formula & symmetry & functional & result \\
\hline
thallium cadmium chloride Tl$_3$CdCl$_5$ & I4/mcm & r2SCAN+rVV10 & density 5.93 g/cm³; energy above competing phases 38 meV/atom; cohesive energy 2.93 eV/atom \\
(010)-oriented TlSi$_3$As$_3$ surface & Pbam & r2SCAN+rVV10 & semilocal ionisation energy 4.11 eV; semilocal electron affinity 3.62 eV \\